| Formula | Space group | System | Theory | Result |
|---|---|---|---|---|
| CoCrSi2 | P21 | (100) surface, 9.1 Å film | DFT-PBE | mean nearest-neighbour (NN) spacing 2.285 angstrom; film thickness t from the outermost nuclear positions 8.211 angstrom; shortest interatomic distance d_min 2.213 angstrom |
| CaCdZn4Ge2 | R-3m | neutral germanium vacancy (V(Ge)), 32-atom cell | DFT-PBE | density of states within about 0.4 eV of the Fermi energy 0.337 states/eV per atom |